{"compound": "Ni2InSb", "space_group": "Pmn2_1", "system": "-1.5% [001] uniaxial strain", "method": "CHGNet 0.3.0 (machine-learned potential)", "average volume per atom [A^3/atom]": 16.8}
{"compound": "defect chalcopyrite ZnIn2Se4", "system": "under biaxial strain of -1% in the (001) plane", "experimental value": "unstrained ZnIn2Se4 (thiogallate, I-4): smallest direct gap = 1.82 eV (300 K, optical)", "method": "HSE06+D3(BJ)", "calculated Eg (direct) [eV]": 1.893}
{"compound": "Pb2HfNbO6", "space_group": "P4/mmm", "system": "ε_biax = +1.5% in the (001) plane, all other strains zero", "method": "optB88-vdW", "density of states N(E) averaged over approximately EF ± 0.2 eV [states/eV per atom]": 0.404, "direction-averaged in-plane stress σip (positive for tension) [GPa]": 5.705}
{"compound": "Ca2CrO3F", "space_group": "P4/nmm", "method": "PBE+U", "formation energy [eV/atom]": -3.11}